crystal  symmetry  system  theory  remark  result
Ti-doped m-HfO<sub>2</sub> (P21/c), 12.5 cat% Ti  -  clamped to the polar phase's (111) plane at +2% biaxial strain, in its own lowest orientation, one quasi-random Hf28Ti4O64 cell  HSE06 on r2SCAN+rVV10 geometries  not checked against measurements  theoretical band gap (counting any defect levels) 4.77 eV
α-quartz O<sub>2</sub>Si  P3<sub>2</sub>21, no. 154  pair made of a boron atom occupying a silicon lattice site and a lithium interstitial defect, charge 0, atom: O with 1 B at 1.52 Å, 1 Si at 1.61 Å and 1 Li at 1.87 Å, 1.5 Å from the defect  HSE06 ΔSCF on r2SCAN geometries  such values missed their lab check  core-level O 1s binding-energy shift (relative to the perfect crystal) -0.62 eV
ordered Hf<sub>0.5</sub>Zr<sub>0.5</sub>O<sub>2</sub>  Pc, no. 7  magnesium atom occupying a hafnium lattice site, polar orthorhombic phase, Hf and Zr in alternate (001) planes, charge -1, spin 1/2, about C1 symmetry, nucleus: O with 1 Hf at 2.06 Å and 2 Zr at 2.06 to 2.16 Å, 2.83 Å from the atom with the most spin  r2SCAN on HSE06 geometries  in a test radical the isotropic part was over 25% off the all-electron value  isotropic ¹⁷O hyperfine coupling a -4.08 MHz; axial ¹⁷O hyperfine coupling b (A∥ = a + 2b) -3.52 MHz
H-terminated Si<sub>0.75</sub>Ge<sub>0.25</sub>(001)-(2×1), pseudomorphically strained to Si (−1.0%)  -  reaction GeH4(g) + H* → GeH3* + H2(g) (exchange with a surface group; the molecule's Ge atom gives one of its own H atoms to the leaving group, and takes the surface's) at a surface Si atom, 2.36 nm² cell  transition-state theory on rev-vdW-DF2//r2SCAN+rVV10  not checked against measurements; a higher saddle may lie on the way; one random arrangement of the alloy; other bonds change too  log10 of the rate of crossing the barrier in s⁻¹ (from the gas at 1 Torr, per free site, 400 °C) -8.7; log10 of the rate of crossing the barrier in s⁻¹ (from the gas at 1 Torr, per free site, 600 °C) -5.6; log10 of the rate of crossing the barrier in s⁻¹ (from the gas at 1 Torr, per free site, 800 °C) -3.6; log10 of the rate of crossing the barrier in s⁻¹ (from the gas at 1 Torr, per free site, 1000 °C) -2.1
theta-Al<sub>2</sub>O<sub>3</sub>  -  nitrogen atom occupying an oxygen lattice site, charge +2, spin 1/2, on the O site with 3 Al at a mean 1.83 Å, about C1 symmetry, nucleus: O with 3 Al at 1.76 to 1.87 Å, 2.56 Å from the atom with the most spin  PBEsol on HSE06 geometries  -  isotropic ¹⁷O hyperfine coupling a -5.75 MHz; axial ¹⁷O hyperfine coupling b (A∥ = a + 2b) -5.44 MHz; quadrupole coupling eQVzz/h of ¹⁷O 2.76 MHz; net spin on the atom (in its Voronoi cell) 0.032 electrons
an extra Na atom in porous organosilicate glass (SiCOH) with two methyl groups to three Si  -  charge 0, mean over cells' lowest sites  HSE06 on r2SCAN geometries  not checked against measurements; the glass is a bond-switching model  solution energy (against a free Na atom) -0.16 eV
gas-phase reaction Ru(C2H5)Cp(CO)2 + SiH(NH2)3 → RuHCp(CO)2 + Si(NH2)3(CH2CH3)  -  second reactant: a molecular model of a hydride on nitride; surface modeled: silicon nitride  ωB97M-V//ωB97X-D3(BJ)  not checked against measurements; part of the path wasn't followed, so the barrier may be higher  activation enthalpy at 298 K (from separated reactants, singlet path) 171.0 kJ/mol
Cu(111) (clean surface)  -  surface Cu atom (bonded to 9 Cu, and to Fe of the adsorbate; 0.1 Å above the adsorbate-free surface's top heavy atom) beside reacted Fe(CO)5 (split into C4FeO4 (on Cu) and CO (on Cu)), coverage 1.14 per nm²  PBEsol ΔSCF on r2SCAN+rVV10 geometries  its lab check passed, but had no case like this; other products may be lower  core-level Cu 2p3/2 binding energy (from the Fermi level, calibrated to one measured line) 932.59 eV; core-level Cu 2p3/2 binding-energy shift (relative to the substrate's own line) -0.22 eV
AlRu  Pm-3m, no. 221  palladium on an aluminum site at an antiphase domain boundary lying on (112), with a shift of 1/2[11-1], after sliding sideways from the ideal structure  r2SCAN meta-GGA  -  Bader charge of Pd (on the site nearest the fault plane) -1.03 e; distance from Pd to its nearest atom (on the site nearest the fault plane) 2.498 Å; Bader charge of Pd (far from the fault) -0.31 e; distance from Pd to its nearest atom (far from the fault) 2.602 Å; relaxation volume (far from the fault) 2.7 Å³
2H-MoSe2 (P63/mmc) with V on 12.5% of the Mo sites (2.0×10²¹ cm⁻³)  -  bulk layered crystal, periodic array of neutral dopants, at the undoped r2SCAN+rVV10 lattice, no spin-orbit coupling  TASK on r2SCAN+rVV10 geometries  not checked against measurements  mean energy of the majority-spin V d level in the valence band (above the valence band edge) -0.880 eV; bottom of the majority-spin V d level in the valence band (above the valence band edge) -1.19 eV; top of the majority-spin V d level in the valence band (above the valence band edge) -0.250 eV; filling of the majority-spin V d level in the valence band 98 %; share on V of the majority-spin V d level in the valence band 31 %
glassy InGaZnO<sub>4</sub>  -  In atom (with a share of the trapped electrons; neighbours O at 2.10, 2.14 and 2.15 Å; nearest metal In at 2.87 Å; 3.4 Å from the defect) at interstitial H (charge -1; as a hydroxyl; nearest metals Ga at 2.4 Å, Ga at 2.4 Å, Zn at 2.6 Å, Zn at 3.1 Å and Zn at 3.1 Å)  r2SCAN meta-GGA  a learned potential made the glass; metals trap two of the electrons, and in HSE06 such forms are almost never as stable as charge +1; includes a lasting rearrangement of the glass  gain of s electrons in the atom's sphere (relative to the same atom without the defect) 0.11
an isolated pair of neutral Ca and Kr atoms  -  lowest electronic state found, spin-unrestricted  scalar-relativistic r2SCAN  -  net number of unpaired spins (3.25 Å apart) 0.00; net number of unpaired spins (3.5 Å apart) 0.00; net number of unpaired spins (3.75 Å apart) 0.00; net number of unpaired spins (4 Å apart) 0.00
monoclinic HfO<sub>2</sub>  P2<sub>1</sub>/c, no. 14  pair made of an indium atom occupying a hafnium lattice site and an oxygen vacancy, on the O site with 3 Hf neighbours at a mean 2.08 Å, net spin 1 μB at charge +2 and 0 μB at charge +1  HISS  such values missed their lab check  effective phonon energy (charge +2, along the +2/+1 configuration coordinate) 28 meV; relaxation energy (charge +1, from the geometry of charge +2) 1.52 eV; Huang Rhys factor (charge +1, from the geometry of charge +2) 44; effective phonon energy (charge +1, along the +2/+1 configuration coordinate) 30 meV; emission width at 0 K (electron capture at charge +2) 0.58 eV
gas-phase reaction Si(NCO)4 + NH3 → Si(NCO)3(NH2) + HNCO  -  -  transition-state theory on CCSD(T)//PBE0-D3(BJ)  not checked against measurements; the barrier from the reactants' complex may be much higher  log10 of the rate per molecule in s⁻¹ under 100 Pa of the co-reactant (200 °C) -9.5; log10 of the rate per molecule in s⁻¹ under 100 Pa of the co-reactant (300 °C) -7.5; log10 of the rate per molecule in s⁻¹ under 100 Pa of the co-reactant (400 °C) -6.1
gas-phase reaction Hf(CH3O)(MeCp)2(CH3) + C6H5OH → Hf(OC6H5)(CH3O)(MeCp)(CH3) + MeCpH  -  second reactant: a molecular model of a phenolic hydroxyl; surface modeled: an oxidised carbon mask, or a resist; MeCpH: 1-methylcyclopentadiene  ωB97M-V//ωB97X-D3(BJ)  -  Eckart tunneling factor at the highest transition state (100 °C) 2.9; Eckart tunneling factor at the highest transition state (200 °C) 1.9; Eckart tunneling factor at the highest transition state (300 °C) 1.5; Eckart tunneling factor at the highest transition state (400 °C) 1.4
Al<sub>3</sub>Zr<sub>4</sub>  P6/mmm, no. 191  r2SCAN structure  LAK + Boltzmann transport with a constant mean free path  the same calculation in r2SCAN missed its lab check; may not be converged  ordinary weak-field Hall coefficient at 295 K (negative if electron-like) (field along a) 0.513 ×10⁻¹⁰ m³/C; ordinary weak-field Hall coefficient at 295 K (negative if electron-like) (field along c) 5.47 ×10⁻¹⁰ m³/C; ordinary weak-field Hall coefficient at 295 K (negative if electron-like) (averaged over directions) 2.17 ×10⁻¹⁰ m³/C